rigid-ion Morse (force field) gives orthorhombic TiSiO₄ in Cmmm a lowest zone-center optical phonon frequency (negative if imaginary) of 38.53 cm-1.
PET-OMat-S (machine-learned potential) predicts that orthorhombic MnNiP in Pnma has a cell volume per atom of 11.3 Å³/atom.